PET-MAD-S 1.6 (machine-learned potential) run on HfO₈Zr₃ (#115), -3% uniaxial strain along [001] finished: volume per atom = 11.0 A^3/atom
LDA run on BNO₂, 2D form, +1% uniaxial strain in its plane, at right angles to a shortest lattice vector, other dimensions held (remark: doubtful) finished: E_vac − E_VBM = 7.76 eV
PBE run on Mn3Fe2Ni5 (P4/mmm), +0.75% biaxial strain in the (001) plane finished: density of states N(E) averaged over approximately EF ± 0.2 eV = 0.893 states/eV per atom, degree of spin polarisation around EF = -61.33 %, largest local spin magnetic moment μ_spin = 3.491 μB, ΔE vs. the undeformed cell = 0.602 meV per atom, average in-plane stress (tensile positive) = 1.505 GPa
PBEsol run on Ge₃SnZr₄ (#156) finished: enthalpy of formation = -0.14 eV/atom
r2SCAN run on N₂NbV (#25), +2.25% biaxial strain in the (001) plane, other dimensions held finished: density of states N(E) averaged over approximately EF ± 0.2 eV = 0.099 states/eV per atom, ΔE vs. the undeformed cell = 24.48 meV per atom, average in-plane stress (tensile positive) = 17.08 GPa
HSE06+D3(BJ) run on Br₄Cs₆O (#167) finished: calculated lowest direct band-gap energy E_dir = 2.849 eV
SevenNet-l3i5 (machine-learned potential) run on Hf₃Se₈Zr (#65) finished: enthalpy of formation = -1.06 eV/atom
r2SCAN run on O₆Sr₂TiZr (#87), -0.75% uniaxial strain along [110] finished: c = 8.130 Å, calculated density = 5.283 g cm⁻³, avg. NN distance rNN = 2.106 Å, distance from titanium to the closest atom in its first coordination shell = 1.953 Å, first-shell Ti bond distance (max.) = 1.976 Å, mean strain normal to the load axis = 0.155 %
LDA run on Ca₂O₆TiV (#123) finished: volume per atom = 10.7 A^3/atom
rev-vdW-DF2 run on Ga₃InN₃Sb (#156), -2% biaxial strain in the (0001) plane finished: ε⊥ (normal to the (0001) plane) = 0.780 %
PBE run on WVSe4 (P21/c), no spin finished: density of states N(E) averaged over approximately EF ± 0.4 eV = 0.801 states/eV per atom, energy relative to the solution obtained from ferromagnetic initial spins = 189.1 meV per V atom
PET-MAD-S 1.6 (machine-learned potential) run on SnC (P63mc) finished: Voigt–Reuss–Hill shear modulus = 85.93 GPa, polycrystalline Young's modulus (Hill) = 212.8 GPa, elastic tensor component C11 = 262.4 GPa, elastic tensor component C12 = 90.58 GPa, elastic tensor component C13 = 55.11 GPa, elastic tensor component C33 = 292.2 GPa
PBEsol run on Ge₃N₈Si₃ (#5), +0.8% biaxial strain in the (001) plane (remark: doubtful) finished: directionally averaged hole effective mass (harmonic mean) = 1.498 m_e
r2SCAN+rVV10 run on CN₃Ti₄ (#65), +2% biaxial strain in the (001) plane, other dimensions held finished: density of states N(E) averaged over approximately EF ± 0.2 eV = 0.368 states/eV per atom
PBE+D3(BJ) run on AsCdIZn (#156) finished: bulk modulus B0 = 31 GPa
r2SCAN run on ReTa (#65) finished: density of states N(E) averaged over approximately EF ± 0.2 eV = 0.453 states/eV per atom, mean carrier speed at the Fermi energy = 7.512 10⁵ m/s
MACE-MPA-0+D3(BJ) (machine-learned potential) run on In₄SSe₂Te (#156) (remark: without LO-TO splitting) finished: highest Γ-point phonon frequency = 257 cm-1
SevenNet-l3i5 (machine-learned potential) run on Cu2ZnSiO4 (P-3m1) finished: lowest zone-center optical phonon frequency (negative if imaginary) = 40.58 cm-1
GW (G₀W₀@PBE) run on tetragonal BaTiO3 (P4mm), +3% biaxial strain in the (110) plane finished: calculated E_gap = 3.25 eV [expt.: unstrained BaTiO3 (perovskite, P4mm): band gap = 3.3 eV (approximate)]
rigid-ion Morse (force field) run on ZrTi3O8 (C2/m), +2% biaxial strain in the (001) plane, other dimensions held finished: ΔE vs. the undeformed cell = 14.26 meV per atom, average in-plane stress (tensile positive) = 9.906 GPa
PBE+D3(BJ) run on In2SeS (P21/m) finished: unit cell dimension a = 4.408 Å, unit-cell parameter b = 4.055 Å, c = 11.00 Å, calculated density = 5.756 g cm⁻³, avg. NN distance rNN = 2.621 Å
PBE run on Ni₂Si₃Zr₃ (#63) finished: volume per atom = 15.7 A^3/atom
PBE0 run on NaY2CuS4 (Cmcm), +0.75% uniaxial strain along [001] finished: calculated E_gap = 2.55 eV
LDA run on B20 cobalt monogermanide (#198), at 5 GPa finished: volume per atom = 11.3 A^3/atom